Calculated properties

Within HSE06, a Ge-for-In substitution (next to 2 As, 1 P and 1 Sb) in In$_{8}$PAs$_{6}$Sb (Fmm2) (1 in 16) is found to have a calculated HOMO-LUMO gap of 0.000 eV.
Within PBEsol, a neutral Ta-on-W antisite (site 1 of 3) in TaW5 (C2/m) (36-atom cell, Ta-rich) is found to have a formation enthalpy of -0.4 eV.
Ra$_{3}$BaF$_{8}$ (Pm$\bar{3}$m) was studied in HISS, where its calculated band gap equals 9.0 eV.
The (110) face of AgYMg$_{2}$ (F$\bar{4}$3m) (7.4 Å film) was studied in PBEsol, where its calculated band gap equals 0.0 eV.